First-principles data

Within OFR2, CaPb2WO6 (space group C2/m) is found to have a direction-averaged hole mass m$_{h}$ (harmonic mean) of 0.807 m₀.

Within r²SCAN, InPt$_{2}$Ti$_{2}$Sb (space group #122) is found to have a direction-averaged hole mass m$_{h}$ (harmonic mean) of 0.755 m₀.

Within r²SCAN, Ba2SbAsO6 (space group Fm-3m) (remark: doubtful) is found to have a direction-averaged hole mass m$_{h}$ (harmonic mean) of 0.579 m₀.

CsTlIn2I4 (space group P2/m) was studied in LDA (remark: doubtful), where its direction-averaged hole mass m$_{h}$ (harmonic mean) equals 1.069 m₀.

Within r²SCAN, Zn3AsClI2 (space group Pm, no. 6) is found to have a direction-averaged hole mass m$_{h}$ (harmonic mean) of 0.335 m₀.

Within GGA-PBEsol, BiAuCaSr (space group #216) (remark: doubtful: the gap is so narrow that the bands may be inverted) is found to have a direction-averaged hole mass m$_{h}$ (harmonic mean) of 0.134 m₀.

Within rVV10, AlGa$_{7}$Se$_{8}$ (space group #156) is found to have a direction-averaged hole mass m$_{h}$ (harmonic mean) of 0.147 m₀.

Within BEEF-vdW, RbAgZnS2 (space group C2/c) is found to have a direction-averaged hole mass m$_{h}$ (harmonic mean) of 0.407 m₀.